First-principles data

compound  symmetry  system  method  remark  result
Cu₂CdGeSSe₃  Cm, no. 8  (0 1 0) surface, 16.0 Å film  HSEsol  -  IP 6.01 eV
GePTe₃  P2₁/m, no. 11  -  MS-B86bl  -  calculated energy gap 0.00 eV
Mg₂Rh₂Al  P4/mbm, no. 127  -  r²SCAN  -  formation energy -0.65 eV atom⁻¹
ScRu2CP  Cmcm  -  PBEsol  -  N(E) within ~0.4 eV of E_F 0.414 states/eV per atom
CdP2  Pna21  Ga substituting for P (site 2 of 2), 1 in 16  LDA  doubtful: it includes the strain energy of another functional's geometry  substitutional energy 1.24 eV
InGaAl6N8  P3m1  Si substituting for Al (site 5 of 6), 16.7% Si  LDA  doubtful  net magnetic moment of the simulation cell (spin only) 0.192 μB; maximum site-projected spin moment 0.050 μB
RbCl  R3m, no. 160  S(Cl) center (site 2 of 2), 7.14% S  r²SCAN  doubtful  calculated occupied-unoccupied gap 1.085 eV
MnFeCo₃Ni₂Pd  P-1, no. 2  -  PBEsol  -  mean nearest-neighbour (NN) distance of palladium for a coordination number of 12 2.518 Å
CrPdAs  Pnma, no. 62  (0 0 1) surface, 7.5 Å film  PBEsol  doubtful: the result may have an error that comes from the set-up or the analysis  maximum site-projected spin moment 3.126 μB
Fe₃Ge  Fm-3m, no. 225  Mo(Fe) center (next to 4 Fe and 4 Ge), 1 in 24  r2SCAN+rVV10  -  N(E) within ~0.4 eV of E_F 0.757 states/eV per atom; spin polarization near E_F -44.10 %; net magnetic moment of the simulation cell (spin only) 54.23 μB; maximum site-projected spin moment 2.779 μB
WCl₃Br  Immm, no. 71  Brᵢ[0] center, 30-atom cell  HSE06+D3(BJ)  -  calculated occupied-unoccupied gap 0.787 eV; net magnetic moment of the simulation cell (spin only) 1 μB; maximum site-projected spin moment 0.438 μB
L12 TaIr₃  -  (3 1 1) surface, 7.0 Å film  HSE06  doubtful: it includes the strain energy of another functional's geometry  specific surface energy 3.82 J m-2
Y₂NbIr₄Si₃  P-4m2, no. 115  As(Si) center (5-fold site), 1 in 12  optB88-vdW  -  N(E) within ~0.4 eV of E_F 0.569 states/eV per atom
Pt₂Ni  I4₁/amd, no. 141  (0 0 1) surface, 5.7 Å film  r²SCAN  -  magnetization M 0.60 μB per atom
Cu₂ZnSiS₂Se₂  Fmm2, no. 42  Ga(Si) center, 1 in 4  r²SCAN  -  substitutional energy -0.23 eV
NaBa₂Ta₃O₉  P-3m1, no. 164  Baᵢ[0] center, 30-atom cell  TASK  -  N(E) within ~0.4 eV of E_F 0.201 states/eV per atom
Al3B2P5  Imm2  -  PBEsol  -  Debye temperature from elastic constants 656.8 K
Al8P5As3  Cm  -  PBEsol  -  formation energy -0.52 eV atom⁻¹
MgTi₂Sn  P4/mmm, no. 123  Pb(Mg) center, 1 in 8  r2SCAN+rVV10  -  substitutional energy 0.25 eV
W  Pm-3n, no. 223  La(W) center (12-fold site), 12.5% La  r²SCAN  -  N(E) within ~0.4 eV of E_F 0.876 states/eV per atom
Mg₂CdZn₂Se₅  Imm2, no. 44  -  N12  doubtful: it includes the strain energy of another functional's geometry  formation energy -0.77 eV atom⁻¹
Ba₂Zn₃Ga₄Sn  P-4m2, no. 115  -  SOGGA  -  N(E) within ~0.4 eV of E_F 0.368 states/eV per atom
Nb₅Se₄  I4/m, no. 87  Y(Nb) center (7-fold site), 1 in 15  TM  -  N(E) within ~0.4 eV of E_F 0.523 states/eV per atom
KH₄MnO₂Cl₃  P-1, no. 2  Heᵢ[0] center, 44-atom cell  r2SCAN0  -  calculated largest energy gap near the Fermi level 6.298 eV; calculated occupied-unoccupied gap 6.298 eV; net magnetic moment of the simulation cell (spin only) 20 μB; maximum site-projected spin moment 4.620 μB
cubic perovskite BaMoO₃  -  Nb(Ba) center, 1 in 8  LDA  doubtful: the cell's symmetry or starting geometry may have kept it from a lower structure  N(E) within ~0.4 eV of E_F 0.507 states/eV per atom
Ti₅Cu  Cmmm, no. 65  (1 0 0) surface, 4.0 Å film  TM  doubtful: it includes the strain energy of another functional's geometry  specific surface energy 2.00 J m-2
Ca₂ZrO₄  Pbam, no. 55  H(O) center (5-fold site), 1 in 16  r2SCAN+rVV10  -  net magnetic moment of the simulation cell (spin only) 1 μB; maximum site-projected spin moment 0.209 μB
CaZn₂AlSi  I-4m2, no. 119  -  HSE06  -  calculated energy gap 0.00 eV
beta-ZrSi  Cmcm, no. 63  Au(Si) center, 1 in 12  vdW-DF3-opt1  doubtful: it includes the strain energy of another functional's geometry  substitutional energy 0.92 eV
CaTaNO2  I4/mcm  Mo substituting for Ta, 1 in 8  r²SCAN  -  lattice parameter a 5.469 Å; lattice constant c 8.120 Å; avg. dopant–NN distance (6 neighbors) 2.014 Å; ΔV_atom/V_atom 0.029 %
Au₂Ag₃Zn₆  C2/m, no. 12  (0 0 1) surface, 10.0 Å film  PBEsol  -  specific surface energy 0.97 J m-2
WRh₂Co  Ama2, no. 40  -  BEEF-vdW  -  magnetization M 0.20 μB per atom